Simulation summary

Task: estimate the r²SCAN+rVV10 result for a surface Cu atom (bonded to 9 Cu, and to F of the adsorbate; level with the adsorbate-free surface's top heavy atom; one of 3 alike) beside intact adsorbed MoF6 on pristine copper (111) substrate (adsorbed at a surface density of 1.14 × 10¹⁴ per cm²).
Answer: d<sub>min</sub>(Cu–Cu) 2.50 Å, d<sub>max</sub>(Cu–Cu) 2.58 Å and surface–adsorbate Cu–F bond length 2.07 Å